DFT results

## AlN(0001) with 75% of the surface Al atoms terminated by NH$_2$ and 25% by NH$_3$, after replacement of 3.0 NH$_2$/nm² with F, removal of one surface atom as AlF3(g), 1.00 nm² surface cell
RPBE//r2SCAN+rVV10 results
remark: not checked against measurements; an upper bound; the polar slab has an unscreened field
removal energy at the easiest site found, with any ligands taken from the surface: 6.89 eV

## silicon (100) surface, initially bare with p(2×2) buckled dimers, with 6.8 × 10¹⁴ Cl atoms/cm² adsorbed, removal of one surface atom as SiCl(g), 1.18 nm² surface cell
rev-vdW-DF2//r2SCAN+rVV10 results
remark: not checked against measurements; an upper bound
removal energy at the easiest site found, with any ligands taken from the surface: 5.73 eV

## initially bare TiN(100), after adsorbing 5.6 H per nm², removal of one surface atom as TiH(g), 0.71 nm² cell
RPBE//r2SCAN+rVV10 results
remark: not checked against measurements; a rebuilt layer, which a real surface needn't reach; an upper bound
removal energy at the easiest site found, with any ligands taken from the surface: 6.59 eV

## F-covered Al(110) at a coverage of 26.7 F atoms/nm², starting from the clean surface, removal of one surface atom as AlF3(g), 0.90 nm² surface cell
RPBE//r2SCAN+rVV10 results
remark: not checked against measurements; a rebuilt layer, which a real surface needn't reach; an upper bound
removal energy at the easiest site found, with any ligands taken from the surface: 1.88 eV

## bare Pd(111) surface, removal of one surface atom as Pd(g), 0.79 nm² surface cell
rev-vdW-DF2//r2SCAN+rVV10 results
remark: not checked against measurements; an upper bound; its electronic state is in doubt; r2SCAN+rVV10's magnetism here may be an artefact
removal energy at the easiest site found, with any ligands taken from the surface: 4.99 eV

## Si0.5Ge0.5(100), with OH on each dimer's Si and H on its Ge, on alternate sides of the row, after replacing 3.3 OH per nm² by Cl, removal of one surface atom as SiCl(g), 1.23 nm² surface cell
rev-vdW-DF2//r2SCAN+rVV10 results
remark: not checked against measurements; an upper bound; one random arrangement of the alloy
removal energy at the easiest site found, with any ligands taken from the surface: 5.14 eV

## MgO(111) pre-hydroxylated to 13.1 bridging OH per nm², with 1.1 HF per nm² subsequently adsorbed, removal of one surface atom as H2O(g), 0.92 nm² surface cell
rev-vdW-DF2//r2SCAN+rVV10 results
remark: not checked against measurements; a rebuilt layer, which a real surface needn't reach; an upper bound
removal energy at the easiest site found, with any ligands taken from the surface: 0.57 eV

## F-adsorbed InP(110) (θ = 8.2 F/nm², initially adsorbate-free surface), removal of one surface atom as InF3(g), 1.47 nm² surface cell
r2SCAN+rVV10 results
remark: not checked against measurements; a rebuilt layer, which a real surface needn't reach; an upper bound
removal energy at the easiest site found, with any ligands taken from the surface: 3.92 eV